DFT results

gallium aluminum phosphide Ga3Al2P5 (Imm2), (010) facet, 9.6 Å film by mBEEF (remark: doubtful: it includes the strain energy of another functional's geometry) → surface energy γ 0.82 J/m2
TiNb2Mo3 intermetallic (Amm2), (110) facet, 7.8 Å film by vdW-DF3-opt2 (remark: doubtful: it includes the strain energy of another functional's geometry) → surface energy γ 2.96 J/m2
molybdenum germanide Mo2Ge3 (C2/m), (100) facet, 11.1 Å film by DFT (PBEsol) → surface energy γ 1.33 J/m2
Ga6P2As3Sb (Cm), (010) facet, 17.9 Å film by MACE-MPA-0 (machine-learned potential) → surface energy γ 0.53 J/m2